DFT results

formula; space group; system; theory; result
CsCdZn3As3; #25; neutral Zn self-interstitial (Zn_i), 32-site supercell; r2SCANh; calculated ε(lowest unoccupied) − ε(highest occupied) 0.000 eV
tetragonal CsAgCl2(001) slab; -; d_slab = 9.7 Å; HSEsol; valence band maximum below the vacuum level 6.05 eV